We ran r2SCAN+rVV10 on C2H10CdCl4N2 [P2_1/c] and found that its m_h* (2° from a) is 0.81 m_e, its hole effective mass along the b axis is 2.7 m_e and its valence-band hole effective mass at an angle of 2° to the reciprocal axis c* is 2.8 m_e. When CaMgSc4O8 [R3m] is calculated with r2SCAN meta-GGA, the ab-plane hole mass is 4.7 m_e and the hole effective mass along the c axis is 1.5 m_e.